{"compound": "ScZrCoNi2ZnSb3", "space_group": "No. 156", "method": "r²SCAN+rVV10", "average volume per atom [Å³/atom]": 18}